Simulation summary

Crystal	Space group	Case	Method	Remark	Result
Na3As-type sodium antimonide	-	(0001)-oriented surface, film 18.9 angstroms in thickness	GGA-PBEsol	-	⟨dNN⟩ 3.092 Å; film thickness (nucleus to nucleus) 17.08 Å; closest atom–atom distance 3.065 Å
Nb	-	(110) film, about 9 Å thick, with Ta for the outermost Nb	GGA-PBE	-	⟨dNN⟩ 2.782 Å; thickness between the outermost atoms 6.841 Å; substituent–host nearest-neighbor distance in the film 2.782 Å
PbGe	P3m1	(11-20) surface, 7.8 Å film	GGA-PBEsol	-	⟨dNN⟩ 2.781 Å; film thickness (nucleus to nucleus) 6.605 Å; closest atom–atom distance 2.545 Å
B3AlP2As2	Cm, monoclinic	(010)-oriented surface, film 8.5 angstroms in thickness	GGA-PBEsol	-	⟨dNN⟩ 2.032 Å; film thickness (nucleus to nucleus) 7.894 Å; closest atom–atom distance 1.887 Å
WMo2Si6	-	(001) film, thickness ≈ 10 Å, indexed as {100} in the underlying tetragonal cell, Ta substituted for the outermost Mo	GGA-PBEsol	-	⟨dNN⟩ 2.589 Å; thickness between the outermost atoms 8.022 Å; substituent–host nearest-neighbor distance in the film 2.617 Å
titanium monosilicide	Cmmm, orthorhombic	(010)-oriented surface, film 6.3 angstroms in thickness	GGA-PBE	-	⟨dNN⟩ 2.642 Å; film thickness (nucleus to nucleus) 4.169 Å; closest atom–atom distance 2.641 Å
antifluorite rubidium sulfide	-	(111)-oriented surface, film 18.1 angstroms in thickness	r²SCAN	-	⟨dNN⟩ 3.364 Å; film thickness (nucleus to nucleus) 15.72 Å; closest atom–atom distance 3.361 Å
BiPd	P63/mmc, hexagonal	(10-10)-oriented surface, film 14.7 angstroms in thickness	GGA-PBEsol	-	⟨dNN⟩ 2.795 Å; film thickness (nucleus to nucleus) 13.11 Å; closest atom–atom distance 2.782 Å
1T-FeCl2	P-3m1	sheet, 3 layers	rev-vdW-DF2	-	⟨dNN⟩ 2.450 Å; thickness between the outermost atoms 14.57 Å; average interlayer distance d 5.872 Å
NiSi2	I4/mcm	(100) surface, 11.0 Å film	GGA-PBEsol	-	⟨dNN⟩ 2.335 Å; film thickness (nucleus to nucleus) 9.818 Å; closest atom–atom distance 2.309 Å
hafnium oxide	Pca21, orthorhombic	(100)-oriented surface, film 5.3 angstroms in thickness	GGA-PBE	-	⟨dNN⟩ 1.992 Å; film thickness (nucleus to nucleus) 4.536 Å; closest atom–atom distance 1.975 Å
orthorhombic zinc germanium nitride	Pna21, orthorhombic	(010)-oriented surface, film 16.0 angstroms in thickness	GGA-PBEsol	-	⟨dNN⟩ 1.878 Å; film thickness (nucleus to nucleus) 14.79 Å; closest atom–atom distance 1.760 Å
TiPtSe3Te	Cm, monoclinic	sheet, 2 ML	PBE+D3(BJ)	-	⟨dNN⟩ 2.511 Å; thickness between the outermost atoms 9.470 Å; average interlayer distance d 6.049 Å
L12 AuCu3	-	(111)-oriented surface, film 6.5 angstroms in thickness	GGA-PBEsol	-	⟨dNN⟩ 2.583 Å; film thickness (nucleus to nucleus) 4.378 Å; closest atom–atom distance 2.557 Å
In3Ga2P3As2	R3m	(11-20) surface, 8.2 Å film	GGA-PBEsol	-	⟨dNN⟩ 2.463 Å; film thickness (nucleus to nucleus) 7.114 Å; closest atom–atom distance 2.337 Å
ZrPtSi	Pnma	(001) surface, 11.4 Å film	GGA-PBE	-	⟨dNN⟩ 2.575 Å; film thickness (nucleus to nucleus) 10.04 Å; closest atom–atom distance 2.434 Å
rhombohedral bismuth	-	(0001)-oriented surface, film 19.2 angstroms in thickness	LDA	-	⟨dNN⟩ 3.054 Å; film thickness (nucleus to nucleus) 17.05 Å; closest atom–atom distance 3.052 Å
Ru2PtNi	Pmmm, orthorhombic	(110)-oriented surface, film 4.3 angstroms in thickness	r²SCAN	-	⟨dNN⟩ 2.515 Å; film thickness (nucleus to nucleus) 2.279 Å; closest atom–atom distance 2.449 Å
manganese phosphide	Pnma, orthorhombic	(100)-oriented surface, film 7.7 angstroms in thickness	GGA-PBEsol	-	⟨dNN⟩ 2.264 Å; film thickness (nucleus to nucleus) 7.011 Å; closest atom–atom distance 2.257 Å
Cu2InAlO4	C2/m, monoclinic	(010)-oriented surface, film 6.2 angstroms in thickness	GGA-PBE	-	⟨dNN⟩ 1.885 Å; film thickness (nucleus to nucleus) 4.812 Å; closest atom–atom distance 1.781 Å
sodium iron arsenide	P4/nmm, tetragonal	(100)-oriented surface, film 9.8 angstroms in thickness	GGA-PBE	doubtful	⟨dNN⟩ 2.527 Å; film thickness (nucleus to nucleus) 8.707 Å; closest atom–atom distance 2.277 Å
ScIn3Te4	I-42m, tetragonal	(100)-oriented surface, film 8.3 angstroms in thickness	LDA	-	⟨dNN⟩ 2.902 Å; film thickness (nucleus to nucleus) 7.146 Å; closest atom–atom distance 2.748 Å
Ni3In2Bi2	C2/m	(010) surface, 10.4 Å film	GGA-PBE	-	⟨dNN⟩ 2.621 Å; film thickness (nucleus to nucleus) 8.544 Å; closest atom–atom distance 2.550 Å
LaRu2Si2	I4/mmm	(101) surface, 7.8 Å film	GGA-PBE	-	⟨dNN⟩ 2.521 Å; film thickness (nucleus to nucleus) 6.561 Å; closest atom–atom distance 2.336 Å